Calculated properties

Within PBEsol on r2SCAN+rVV10 geometries, a substrate-free Hf0.5Zr0.5O2 film 5 cation layers thick, cut parallel to the (101) plane of the tetragonal P42/nmc crystal (indexed on a 3.6 × 3.6 × 5.2 Å cell, Hf and Zr in alternate planes, with 3 HCl taken up on each face per 45 Å² cell) (remark: not checked against measurements; the bare film is only metastable; it may have no barrier to the lower form; only metastable) is found to have an adsorption energy per HCl relative to the bare film (negative if favorable) of -1.292 eV.